DFT results

Task: estimate the B3LYP-D4/C-PCM result for TS1 for Si–N bond cleavage in Si(NH₂)₃–NHSiH₃ (silicon nitride cluster model) by H₂PO₄⁻ in water (3 further explicit waters, etchant at 1 mol/L, associative path; at this point: Si-O forms).
Answer: Si–N distance to the leaving group 1.712 Å, modulus of the imaginary frequency ωi 94 cm⁻¹, bond-forming Si–O distance 2.275 Å and entering group–reaction centre–leaving group angle 78 °

Task: estimate the B3LYP-D4/C-PCM result for the first intermediate formed when H₂PO₄⁻ cleaves the Si-N bond of Si(NH₂)₂(OH)-NHSiH₃ (a silicon nitride model cluster) in water (3 further explicit waters, etchant at 1 mol/L, associative path; at this point: adduct).
Answer: Si–N distance to the leaving group 1.735 Å

Q: What does B3LYP-D4/C-PCM give for TS3 for Si–N cleavage by HF in the SiCN cluster model Si(CH₃)₂(NH₂)-NHSiH₃ in aqueous solution (3 further explicit waters, etchant at 1 mol/L, associative path; at this point: Si-N breaks and H transfer)?
A: The Si–N distance to the leaving group is 2.200 Å and the modulus of the imaginary frequency ωi is 933 cm⁻¹.

Q: What does B3LYP-D4/C-PCM give for the first transition state in the aqueous cleavage of the Si-N bond of Si(NH2)3-N(SiH3)2 (a cluster model of silicon nitride) by water (helped by ethylenediamine) (3 further explicit waters, etchant at 1 mol/L, associative path; at this point: Si-O forms and H transfer)?
A: The Si–N distance to the leaving group is 1.791 Å, the modulus of the imaginary frequency ωi is 855 cm⁻¹, the bond-forming Si–O distance is 1.895 Å and the entering group–reaction centre–leaving group angle is 87 °.

Task: estimate the B3LYP-D4/C-PCM result for the first intermediate in the aqueous cleavage of the Si-N bond of Si(NH2)F2-N(SiH3)2 (a cluster model of silicon nitride) by water (helped by H3PO4) (3 further explicit waters, etchant at 1 mol/L, associative path; at this point: adduct).
Answer: Si–N distance to the leaving group 1.738 Å, Si-O bond length (entering group) 1.708 Å and ∠(new ligand–central atom–leaving group) 118 °

Task: estimate the B3LYP-D4/C-PCM result for the fifth intermediate in the aqueous cleavage of the Si-N bond of Si(NH2)3-NH2 (a cluster model of silicon nitride) by HF with H3O⁺ (3 further explicit waters, etchant at 1 mol/L, its parts already together, associative path; at this point: adduct).
Answer: Si–N distance to the leaving group 1.794 Å

Q: What does B3LYP-D4/C-PCM give for the second transition state in the aqueous cleavage of the Si-N bond of Si(OH)3-NHBH2 (a cluster model of SiBN) by water (3 further explicit waters, in pure water, associative path; at this point: Si-N breaks and H transfer)?
A: The Si–N distance to the leaving group is 1.917 Å and the modulus of the imaginary frequency ωi is 956 cm⁻¹.

Q: What does B3LYP-D4/C-PCM give for the second intermediate species in Si–N bond rupture via HF attack on Si(NH₂)₂F-NH₂ (a molecular model of silicon nitride) in water (3 further explicit waters, etchant at 1 mol/L, associative path; at this point: adduct)?
A: The Si–N distance to the leaving group is 1.983 Å.

Task: estimate the B3LYP-D4/C-PCM result for the first intermediate in the aqueous cleavage of the Si-N bond of Si(NH2)2(OH)-NHSiH3 (a cluster model of silicon nitride) by NH2OH (by its O) (3 further explicit waters, etchant at 1 mol/L, associative path; at this point: adduct).
Answer: Si–N distance to the leaving group 1.742 Å

Task: estimate the B3LYP-D4/C-PCM result for the fourth transition state in the aqueous cleavage of the Si-N bond of SiF3-N(SiH3)2 (a cluster model of silicon nitride) by HF (3 further explicit waters, etchant at 1 mol/L, associative path; at this point: Si-N breaks).
Answer: Si–N distance to the leaving group 3.307 Å and modulus of the imaginary frequency ωi 41 cm⁻¹

Task: estimate the B3LYP-D4/C-PCM result for TS3 of the aqueous Si(NH₂)(OH)₂-N(SiH₃)₂ + H₃PO₄ reaction (Si–N cleavage, cluster model of SiN_x) (3 further explicit waters, etchant at 1 mol/L, associative path; at this point: Si-N breaks).
Answer: Si–N distance to the leaving group 2.454 Å and modulus of the imaginary frequency ωi 169 cm⁻¹

Task: estimate the B3LYP-D4/C-PCM result for TS1 for Si–N bond cleavage in Si(OH)₃–NH₂ (silicon nitride cluster model) by OH⁻ in water (3 further explicit waters, etchant at 1 mol/L, associative path; at this point: Si-O forms).
Answer: Si–N distance to the leaving group 1.731 Å, modulus of the imaginary frequency ωi 131 cm⁻¹, bond-forming Si–O distance 2.499 Å and entering group–reaction centre–leaving group angle 79 °

Task: estimate the B3LYP-D4/C-PCM result for the first transition state in the aqueous cleavage of the Si-N bond of Si(OH)3-NH2 (a cluster model of silicon nitride) by F⁻ (1 further explicit water, etchant at 1 mol/L, associative path; at this point: Si-F forms).
Answer: Si–N distance to the leaving group 1.707 Å, modulus of the imaginary frequency ωi 172 cm⁻¹, bond-forming Si–F distance 2.300 Å and entering group–reaction centre–leaving group angle 82 °

Task: estimate the B3LYP-D4/C-PCM result for the intermediate in the aqueous cleavage of the Si-N bond of SiH-NH at a corner of the cage Si4(NH)6, whose other corners bear H (a cluster model of silicon nitride) by water (helped by H3PO4) (3 further explicit waters, etchant at 1 mol/L, associative path; at this point: adduct).
Answer: Si–N distance to the leaving group 2.059 Å, Si-O bond length (entering group) 1.922 Å and ∠(new ligand–central atom–leaving group) 172 °

Q: What does B3LYP-D4/C-PCM give for the third transition state in the aqueous cleavage of the Si-N bond of Si(NHSiH3)3-NH2 (a cluster model of silicon nitride) by H3PO4 with H3O⁺ (3 further explicit waters, etchant at 1 mol/L, its parts already together, associative path; at this point: Si-N breaks)?
A: The Si–N distance to the leaving group is 2.921 Å and the modulus of the imaginary frequency ωi is 61 cm⁻¹.

Q: What does B3LYP-D4/C-PCM give for the intermediate in the aqueous cleavage of the Si-N bond of Si(OH)3-NHBH2 (a cluster model of SiBN) by acid hydrolysis with H3O⁺ (3 further explicit waters, etchant at 1 mol/L, associative path; at this point: adduct)?
A: The Si–N distance to the leaving group is 1.987 Å.

Task: estimate the B3LYP-D4/C-PCM result for the first transition state in the aqueous cleavage of the Si-N bond of Si(SiH3)(NH2)2-NHSiH3 (a cluster model of silicon-rich nitride) by HF (3 further explicit waters, etchant at 1 mol/L, associative path; at this point: Si-F forms).
Answer: Si–N distance to the leaving group 1.720 Å, modulus of the imaginary frequency ωi 95 cm⁻¹, bond-forming Si–F distance 2.181 Å and entering group–reaction centre–leaving group angle 84 °

Q: What does B3LYP-D4/C-PCM give for the first transition state in the aqueous cleavage of the Si-N bond of Si(OH)-NH at a corner of the cage Si4(NH)6, whose other corners bear H (a cluster model of silicon nitride) by OH⁻ (3 further explicit waters, etchant at 1 mol/L, associative path; at this point: Si-O forms and H transfer)?
A: The Si–N distance to the leaving group is 1.761 Å, the modulus of the imaginary frequency ωi is 196 cm⁻¹, the bond-forming Si–O distance is 2.431 Å and the entering group–reaction centre–leaving group angle is 83 °.

Q: What does B3LYP-D4/C-PCM give for the third intermediate in the aqueous cleavage of the Si-N bond of Si(NH2)F2-N(SiH3)2 (a cluster model of silicon nitride) by HF2⁻ (3 further explicit waters, etchant at 1 mol/L, associative path; at this point: adduct)?
A: The Si–N distance to the leaving group is 1.823 Å, the Si-O bond length (entering group) is 1.817 Å and the ∠(new ligand–central atom–leaving group) is 93 °.

Task: estimate the B3LYP-D4/C-PCM result for the second intermediate species in Si–N bond rupture via H₃PO₄ attack on Si(NHSiH₃)F₂-NHSiH₃ (a molecular model of silicon nitride) in water (3 further explicit waters, etchant at 1 mol/L, associative path; at this point: adduct).
Answer: Si–N distance to the leaving group 1.971 Å, Si-O bond length (entering group) 1.675 Å and ∠(new ligand–central atom–leaving group) 88 °

Task: estimate the ωB97X-D3(BJ) result for the product complex of the gas-phase silylation Cu(iPr-amd) + Si2H6 → Cu(SiH3) + SiH3N(C(CH3)(NCH(CH3)2))(CH(CH3)2) (singlet; iPr-amd: N,N'-diisopropylacetamidinate).
Answer: d(Si–N) for the bond formed by the reaction 1.77 Å and Mayer bond order of the new Si–N bond made by the reaction 0.95

Q: What does B3LYP-D4/C-PCM give for the first saddle point on the reaction path for Si–N bond breaking by water with HF assistance in the water-solvated SiN_x model cluster Si(NHSiH₃)₂(OH)-NHSiH₃ (3 further explicit waters, etchant at 1 mol/L, associative path; at this point: Si-O forms)?
A: The Si–N distance to the leaving group is 1.892 Å, the modulus of the imaginary frequency ωi is 44 cm⁻¹, the bond-forming Si–O distance is 2.788 Å and the entering group–reaction centre–leaving group angle is 176 °.

Q: What does B3LYP-D4/C-PCM give for transition state 2 for aqueous-phase rupture of the Si–N bond by H₂O with H₃PO₄ assistance in a Si(NHSiH₃)(NH₂)₂-NHSiH₃ cluster representing silicon nitride (3 further explicit waters, etchant at 1 mol/L, associative path; at this point: H transfer)?
A: The Si–N distance to the leaving group is 1.736 Å and the modulus of the imaginary frequency ωi is 947 cm⁻¹.

Q: What does B3LYP-D4/C-PCM give for TS2 for Si–N bond cleavage in SiF₃–NH₂ (silicon nitride cluster model) by OH⁻ in water (3 further explicit waters, etchant at 1 mol/L, associative path; at this point: 2 H transfers)?
A: The Si–N distance to the leaving group is 1.695 Å and the modulus of the imaginary frequency ωi is 442 cm⁻¹.

Task: estimate the B3LYP-D4/C-PCM result for the second saddle point on the path by which water cleaves the Si–N bond of the SiCN model compound Si(OH)₃-N(CH₃)₂ in aqueous solution (3 further explicit waters, in pure water, associative path; at this point: Si-N breaks and H transfer).
Answer: Si–N distance to the leaving group 2.573 Å and modulus of the imaginary frequency ωi 54 cm⁻¹

Q: What does B3LYP-D4/C-PCM give for the first intermediate in the aqueous cleavage of the Si-N bond of Si(NH2)3-NHSiF3 (a cluster model of silicon nitride) by water (helped by H3PO4) (3 further explicit waters, etchant at 1 mol/L, associative path; at this point: adduct)?
A: The Si–N distance to the leaving group is 1.747 Å, the Si-O bond length (entering group) is 1.909 Å and the ∠(new ligand–central atom–leaving group) is 87 °.

Q: What does B3LYP-D4/C-PCM give for the first transition state in the aqueous cleavage of the Si-N bond of Si(OH)3-N(SiH3)2 (a cluster model of silicon nitride) by water (helped by H2PO4⁻) (3 further explicit waters, etchant at 1 mol/L, associative path; at this point: Si-O forms)?
A: The Si–N distance to the leaving group is 1.908 Å, the modulus of the imaginary frequency ωi is 137 cm⁻¹, the bond-forming Si–O distance is 2.319 Å and the entering group–reaction centre–leaving group angle is 175 °.

Task: estimate the B3LYP-D4/C-PCM result for the third transition state in the aqueous cleavage of the Si-N bond of Si(NH2)3-NHSiF3 (a cluster model of silicon nitride) by HF (3 further explicit waters, etchant at 1 mol/L, associative path; at this point: Si-O forms and H transfer).
Answer: Si–N distance to the leaving group 1.785 Å, modulus of the imaginary frequency ωi 71 cm⁻¹, bond-forming Si–O distance 2.650 Å and entering group–reaction centre–leaving group angle 84 °

Task: estimate the B3LYP-D4/C-PCM result for the first transition state in the aqueous cleavage of the Si-N bond of Si(NHSiH3)3-NH2 (a cluster model of silicon nitride) by HF with H3PO4 (3 further explicit waters, etchant at 1 mol/L, its parts already together, associative path; at this point: Si-O forms).
Answer: Si–N distance to the leaving group 1.921 Å, modulus of the imaginary frequency ωi 64 cm⁻¹, bond-forming Si–O distance 2.409 Å and entering group–reaction centre–leaving group angle 174 °

Q: What does ωB97X-D3(BJ) give for the gas-phase protolysis Si(CH3)3(N(CH3)2) + HI → SiI(CH3)3 + HN(CH3)2?
A: The reacting Si-N bond length in reactant 1 is 1.74 Å, the Si–N Mayer bond order in the first reactant (reacting bond) is 1.07, the Hirshfeld charge q_Si in reactant 1 is 0.41 e, the second reactant's reacting H–I bond length is 1.61 Å and the Mayer bond order of the second reactant's reacting hydrogen–iodine bond is 0.99.

Q: What does B3LYP-D4/C-PCM give for the second transition state in the aqueous cleavage of the Si-N bond of SiCl(OH)2-NHSiH3 (a cluster model of nitride with leftover Cl) by HF (3 further explicit waters, etchant at 1 mol/L, associative path; at this point: H transfer)?
A: The Si–N distance to the leaving group is 1.791 Å and the modulus of the imaginary frequency ωi is 928 cm⁻¹.

Q: What does PBE0-D3(BJ) give for gaseous Si(NMe2)3(NEtMe)?
A: The d(Si-N), centre to ligand is 1.720 Å, the IAO partial charge of the central Si atom is 1.48 e and the Bader partial charge on the Si centre is 3.15 e.